First-principles data

Al$_2$O$_3$ (amorphous) between the (110) faces of two molybdenum electrodes, model's only Al atom bonded to four Mo and two O in the amorphous Al2O3 in a stack
functional: PBEsol on r2SCAN geometries
remark: atoms' shifts narrowly missed their lab check; one small model of the interface; the stack has a lower, rebuilt form; the shift's zero is unsure by a few tenths of an eV; the frozen core made Al's shifts 12% off in test molecules
initial-state Al 2p binding-energy shift (relative to the mean line 3 to 5.5 Å from the metal in the amorphous Al2O3): 0.01 eV